| formula | case | theory | remark | monolayer thickness (top atom of the uncoated surface to top atom of the molecules, excluding H) [Å] |
|---|---|---|---|---|
| clean iridium (111) surface | ordered monolayer of the carboxylic acid C13H26O2 (R-COOH → RCOO* + ½ H2, R = dodecyl), 5.24 molecules per nm², 1 per cell | rev-vdW-DF2 | this kind of calculation missed its lab check | 18.0 |
| clean AlN(10-10) surface | ordered monolayer of the carboxylic acid C19H38O2 (R-COOH → RCOO* + H*, R = octadecyl, H* on a surface anion), 3.24 molecules per nm², 1 per cell | rev-vdW-DF2 | this kind of calculation missed its lab check | 16.1 |
| uncoated rutile-phase SnO2(110) | ordered monolayer of the alcohol C8H18O (R-OH → RO* + H*, R = octyl, H* on a surface anion), 3.11 molecules per nm², 2 per cell | rev-vdW-DF2 | this kind of calculation missed its lab check; sensitive to the slab's thickness | 6.2 |
| bare TiC(100) | ordered monolayer of the carboxylic acid C5H10O2 (R-COOH → RCOO* + ½ H2, R = butyl), 5.36 molecules per nm², 1 per cell | rev-vdW-DF2 | this kind of calculation missed its lab check | 7.2 |
| bare Au(111) | ordered monolayer of the sulfonic acid C8H18O3S (R-SO3H → RSO3* + ½ H2, R = octyl), 3.43 molecules per nm², 1 per cell | rev-vdW-DF2 | this kind of calculation missed its lab check; without the herringbone reconstruction | 9.6 |
| clean palladium (111) surface | ordered monolayer of the amine C18H39N (R-NH2 → RNH2*, R = octadecyl), 4.36 molecules per nm², 2 per cell | rev-vdW-DF2 | this kind of calculation missed its lab check; r2SCAN+rVV10's magnetism here may be an artefact | 19.6 |
| clean rhenium (0001) surface | ordered monolayer of the carboxylic acid C11H5F17O2 (R-COOH → RCOO* + ½ H2, R = 1H,1H,2H,2H-perfluorodecyl), 3.81 molecules per nm², 1 per cell | rev-vdW-DF2 | this kind of calculation missed its lab check | 15.3 |
| clean titanium (0001) surface | ordered monolayer of the amine C8H19N (R-NH2 → RNH2*, R = octyl), 4.49 molecules per nm², 1 per cell | rev-vdW-DF2 | this kind of calculation missed its lab check; r2SCAN+rVV10's magnetism here may be an artefact; without spin, though the layer may be magnetic | 10.8 |
| clean aluminum (111) surface | ordered monolayer of the thiol C12H10S (R-SH → RS* + ½ H2, R = biphenyl-4-yl), 4.15 molecules per nm², 2 per cell | rev-vdW-DF2 | this kind of calculation missed its lab check | 9.4 |
| diamond(111), with one H on each top C atom | ordered monolayer of the alkyne C14H26 (C-H* + R-C≡CH → C-CH=CHR*, R = dodecyl), 3.65 molecules per nm², 1 per cell | rev-vdW-DF2 | this kind of calculation missed its lab check | 12.6 |
| bare tetragonal SrTiO3(001), TiO2-ended | ordered monolayer of the carboxylic acid C13H26O2 (R-COOH → RCOO* + H*, R = dodecyl, H* on a surface anion), 3.3 molecules per nm², 1 per cell | rev-vdW-DF2 | this kind of calculation missed its lab check | 11.3 |
| clean GaN(10-10) surface | ordered monolayer of the carboxylic acid C13H23F3O2 (R-COOH → RCOO* + H*, R = 12,12,12-trifluorododecyl, H* on a surface anion), 4.06 molecules per nm², 2 per cell | rev-vdW-DF2 | this kind of calculation missed its lab check | 15.1 |